First-principles data

- bare TiN(100) slab, inhibitor layer of p-toluidine (bound by toluidine → C7H8N* + ½ H2), 1.78 nm² supercell: r2SCAN+rVV10 (remark: this method missed its lab check on layers' densities and losses) saturation coverage, until sites run out or further molecules gain over 0.8 eV less than the first 5.6 molecules per nm²
- amorphous HfO2 with 6.7 OH per nm², reaction O-[C3H9Si]* + GaCl3 → O-GaCl2* + [C3H9Si]Cl at a full inhibitor layer of (dimethylamino)trimethylsilane (bound by SiMe3(NMe2) + H* → SiC3H9* + C2H7N; 2.5 per nm²), 1.19 nm² cell, gas at 10 Pa: transition-state theory on ωB97M-V//r2SCAN+rVV10 (remark: not checked against measurements; one patch of a glass that a learned potential made; with estimated vibrations) log10 of the first-order rate constant for reaction of the adsorbed species, in s⁻¹, at 250 °C -6.7
- clean Cu(111) surface, triethylaluminium adsorbed on a full inhibitor layer of butanethiol (bound by BuSH → C4H9S* + ½ H2; 6.1 per nm²), less one molecule per cell,, 1.48 nm² supercell: rev-vdW-DF2//r2SCAN+rVV10 (remark: not checked against measurements) E_ads of the molecule (negative = bound) -0.60 eV
- clean W(110) surface, WF6 adsorbed on a full inhibitor layer of acetylacetone (enol) (bound by Hacac → C5H7O2* + ½ H2; 2.7 per nm²), less one molecule per cell,, 1.48 nm² supercell: transition-state theory on optB88-vdW//r2SCAN+rVV10 (remark: not checked against measurements; with estimated vibrations) molecular desorption activation energy from the local Arrhenius slope at 400 °C 2.13 eV, 250 °C rate constant for desorption as the intact molecule, as log10(k/s⁻¹) -2.9, 400 °C rate constant for desorption as the intact molecule, as log10(k/s⁻¹) 1.7, 550 °C rate constant for desorption as the intact molecule, as log10(k/s⁻¹) 4.6
- clean Ru(0001) surface, reaction [C8H17O3P]H* + RuO4 → [C8H17O3P]ORuO2(OH)* at a full inhibitor layer of octylphosphonic acid (bound by OctPO3H2 → PC8H18O3* + ½ H2; 5.7 per nm²), cell footprint 1.57 nm², gas pressure set to 10 Pa: transition-state theory on rev-vdW-DF2//r2SCAN+rVV10 (remark: not checked against measurements; with estimated vibrations) activation energy for reaction out of the adsorbed state from the Arrhenius equation at 250 °C 1.38 eV, log10 of the first-order rate constant for reaction of the adsorbed species, in s⁻¹, at 250 °C -2.4, log k_b (base 10, backward reaction, s⁻¹) at 250 °C -3.3, lg of the reactive collision probability at the surface at 250 °C -11.0
- amorphous Al2O3 with 7.2 OH/nm², reaction [C8H19O3P]* + Mo(CO)6 → [C8H19O3P]Mo(CO)5* + CO at a full inhibitor layer of octylphosphonic acid (bound by OctPO3H2 → OctPO3H2*; 4.5 per nm²), cell footprint 1.11 nm², gas pressure set to 10 Pa: transition-state theory on optB88-vdW//r2SCAN+rVV10 (remark: not checked against measurements; from a constrained structure, not a true saddle; one patch of a glass that a learned potential made; the final products' energy is unknown; the reference layer relaxed to a lower form; the slab has a lower form; with estimated vibrations) log10 of the site-normalised net rate (s⁻¹) at 150 °C, parallel reactions not considered -56.4, log10 of the site-normalised net rate (s⁻¹) at 250 °C, parallel reactions not considered -45.7, log10 of the site-normalised net rate (s⁻¹) at 350 °C, parallel reactions not considered -38.3
- amorphous SiO2 with 4.1 OH/nm², tetrakis(dimethylamido)hafnium adsorbed on a full inhibitor layer of (dimethylamino)dimethyl(octyl)silane (bound by SiMe2(nOct)(NMe2) + H* → SiC10H23* + C2H7N; 2.8 per nm²), less one molecule per cell,, 1.45 nm² supercell: transition-state theory on ωB97M-V//r2SCAN+rVV10 (remark: not checked against measurements; a better pose may have been missed; one patch of a glass that a learned potential made; the reference layer relaxed to a lower form; the slab has a lower form; with estimated vibrations) molecular desorption activation energy from the local Arrhenius slope at 250 °C 0.87 eV, 150 °C rate constant for desorption as the intact molecule, as log10(k/s⁻¹) 8.7, 250 °C rate constant for desorption as the intact molecule, as log10(k/s⁻¹) 10.7, 350 °C rate constant for desorption as the intact molecule, as log10(k/s⁻¹) 12.0